Calculated properties

MoS₄W [Pmma, No. 51]
functional: r²SCAN+rVV10
formation energy from the elements: -1.0 eV per atom

TiGeSb [Pnma]
functional: r²SCAN
formation energy from the elements: -0.4 eV per atom

CdZn4S5 [P3m1]
functional: r²SCAN+rVV10
formation energy from the elements: -0.9 eV per atom

SrCa2N2 [Pbcn]
functional: r²SCAN+U
formation energy from the elements: -0.8 eV per atom

Pr₄Te₃Tl [I4/mmm, No. 139]
functional: r²SCAN+rVV10
formation energy from the elements: -1.5 eV per atom

B₅I₄₉Nd₆Y₆ [C2, No. 5]
functional: r²SCAN
formation energy from the elements: -1.2 eV per atom

Al₄B₃₂BaGe₂TiW₂₉ [Cmmm, No. 65]
functional: r²SCAN
formation energy from the elements: -0.4 eV per atom

Ca₃N₂ [P-3m1, No. 164]
functional: r²SCAN
formation energy from the elements: -0.9 eV per atom
measured: Ca3N2 (Ia-3): formation enthalpy -455.6 kJ/mol, or -0.9444 eV/atom

HfLiS₈W₃ [P6₃/mmc, No. 194]
functional: r²SCAN
formation energy from the elements: -1.1 eV per atom

Ge₂Na₂O₅ [P2₁/c, No. 14]
functional: HSE
formation energy from the elements: -1.8 eV per atom

GdCu16Cd7InSn7Te24S8 [Cm]
functional: r²SCAN+rVV10
formation energy from the elements: -0.3 eV per atom

Ba₃₁CaN₃₂SiTi₇ [P1, No. 1]
functional: HSEsol
formation energy from the elements: -0.9 eV per atom

Na2SrC3 [I4/mmm]
functional: r²SCAN
formation energy from the elements: 0.1 eV per atom

B₅NaZr₂ [R-3m, No. 166]
functional: r²SCAN+rVV10
formation energy from the elements: -0.8 eV per atom

Be₆Cd₂₇Ga₂S₃₅ [P1, No. 1]
functional: HSEsol
formation energy from the elements: -0.8 eV per atom

C₃N₃Y₂Zr₄ [P-3m1, No. 164]
functional: r²SCAN
formation energy from the elements: -1.5 eV per atom